| Formula | Symmetry | Case | Theory | Result |
|---|---|---|---|---|
| ZrTiMo2Si2 | Pmn2_1, no. 31 | cell parameters taken from HfZrMo2Si2 | DFT-HSE06 | density of states within about 0.4 eV of the Fermi energy 0.370 states/eV per atom |
| HfTiZr2O2 | P1, no. 1 | at p = 4.5 GPa | DFT-HSE06 | density of states within about 0.4 eV of the Fermi energy 0.240 states/eV per atom |
| Sc6AgTeSe | P-62m, no. 189 | - | DFT-HSE06 | density of states within about 0.4 eV of the Fermi energy 0.709 states/eV per atom |
| Cu9In2Ge | P4/mmm, no. 123 | (110) biaxial strain, ε = +2% | optB88-vdW | density of states within about 0.4 eV of the Fermi energy 0.309 states/eV per atom |
| Sr2Fe3O5 | Cmmm, no. 65 | collinear AFM, moments changing sign from one (001) plane to the next | DFT-PBEsol | density of states within about 0.4 eV of the Fermi energy 0.684 states/eV per atom; maximum site-projected spin moment 2.575 μB; energy difference E − E(FM start) 88.88 meV per Fe atom |
| VMo3S7Se | Cm, no. 8 | - | rVV10 | density of states within about 0.4 eV of the Fermi energy 0.338 states/eV per atom |
| VMoSi | Pnma, no. 62 | - | DFT-PBEsol | density of states within about 0.4 eV of the Fermi energy 0.804 states/eV per atom |
| Sn4Zn2S3Se3 | C2/m, no. 12 | at p = 4.5 GPa | AM05 | density of states within about 0.4 eV of the Fermi energy 0.140 states/eV per atom |
| TaNb2MoS8 | P-6m2, no. 187 | uniaxial strain ∥ [1-100]: +4.5% | r²SCAN+rVV10 | density of states within about 0.4 eV of the Fermi energy 0.508 states/eV per atom |
| Ti3Si2O | C2/m, no. 12 | - | HSE12s | density of states within about 0.4 eV of the Fermi energy 0.394 states/eV per atom |
| C10H6Cl2AgI4N2 | P-1, no. 2 | - | r²SCAN+D3(BJ) | density of states within about 0.4 eV of the Fermi energy 0.114 states/eV per atom |
| Ni5Cu3In4 | P3m1, no. 156 | - | TM | density of states within about 0.4 eV of the Fermi energy 0.568 states/eV per atom |